Within DFT-r2SCAN, interstitial H in Yb6Cu22Zn (R3m) is found to have a binding energy for single-H insertion of 1.11 eV, a relaxation volume of one H interstitial of -3.2 Å^3 and a change in total magnetization of the cell upon insertion of one H atom of 0.00 μ_B.
Within DFT-PBEsol, In3ScS6 (R3) is found to have an incompressibility of 82 GPa.
Within DFT-r2SCAN, Mn2CaAsN (Cmcm) is found to have a maximum on-site magnetic moment of 3.11 μ_B, a μ0M of 0.00 T and a ferromagnetic stabilization energy relative to the lowest competing magnetic order of -464 meV per magnetic atom.
Within DFT-r2SCAN, an OsRe3ZrY(01-15) slab (R3m) is found to have a surface formation energy of 2.6 J/m².
LiNbO3-type lithium tantalate was studied in DFT-HSE06, where its formation energy from the elements equals -2.8 eV atom⁻¹. As measured, it has a formation enthalpy of -1419.2 kJ/mol (hexagonal, 298 K).
Within DFT-r2SCAN, InTa35TiSi17C18 (P3m1) is found to have an incompressibility of 230 GPa.
β-Ga2O3 (C2/m) (element: O) was studied in r²SCAN, with a core hole, where its average O 1s core-electron binding energy (CEBE) in the core-hole approach equals 528.65 eV and its maximum O 1s BE difference between sites equals 0.33 eV.
BYNO (Ba2YNbO6) (Fm-3m) (ion: H, by: interstitial, directions: 3) was studied in a search for hops corrected in HSE06 (with a learned potential, which alone relaxed some or all structures) (remark: here with no correction for the supercell's size), where its HSE06-calculated migration energy Em for 3D diffusion of H_i equals 0.60 eV.
Within DFT-r2SCAN, HfMgLi2O4 (P-4m2) is found to have a shear elastic modulus of 92 GPa and a Young modulus of 221 GPa.
Within r²SCAN+U, calcium chromate (CaCrO4) (I41/amd) is found to have a shear elastic modulus of 31 GPa and a Young modulus of 82 GPa.
A substitutional antimony impurity at the tellurium site (Sb_Te) in BeCd3Te4 (P-43m) was studied in r²SCAN+rVV10, against HSE06's band edges, where its distance of the deepest charge transition level from the closer band edge equals 0.63 eV, its acceptor charge transition level referenced to the VBM equals 0.63 eV, its classical barrier for nonradiative carrier capture equals 1.81 eV and its acceptor-related emission peak energy equals 1.25 eV.
RbSb (P21/c) was studied in DD-RSH-CAM with spin-orbit coupling, where its theoretical Eg equals 1.4 eV. In the lab, RbSb (P212121) shows a band gap of 0.88 eV.
Within DFT-r2SCAN, Mo8Nb12Sc2Pd7Se8S32 (R3m) is found to have a volume per atom of 19 A^3/atom.
Mg3K3SbAs2 (Cmme) was studied in DFT-HSE06, where its theoretical Eg equals 1.9 eV.
Within DFT-r2SCAN, a GaMn(210) slab (Pnma) is found to have a surface formation energy of 1.1 J/m².
a Ta2Sn3Zn2O13(101) slab (P-1) was studied in DFT-r2SCAN, where its surface formation energy equals 1.1 J/m².
Within HSEsol, Zn4Cd12OTe15 (R3m) is found to have a formation energy from the elements of -0.6 eV atom⁻¹.
SnCuBiO2S (P4/nmm) was studied in rev-vdW-DF2, where its volume per atom equals 17 A^3/atom.
Within DFT-r2SCAN, a MoBiSrLiO6(10-11) slab (R3) (remark: perhaps lowered by a distortion) is found to have a surface formation energy of 0.5 J/m².
CuBa (P63/mmc) was studied in rev-vdW-DF2, where its theoretical density equals 4.83 g/cm³, its decomposition energy ΔEd (compound minus competing phases) equals -42 meV per atom and its electronic density of states at the Fermi level N(EF) equals 0.53 per eV per atom.
a pyrochlore calcium pyrotantalate(211) slab was studied in DFT-r2SCAN, where its r2SCAN E_ads(H2, molecular) equals -0.14 eV.
Within DFT-r2SCAN, a Hf2Sc2CN3(01-12) slab (R-3m) is found to have a surface formation energy of 1.6 J/m².
Within DFT-r2SCAN, BeTa4Si3As4 (Amm2) is found to have a volume per atom of 16 A^3/atom.
AlGaAu (F-43m) was studied in DFT-r2SCAN, where its incompressibility equals 110 GPa.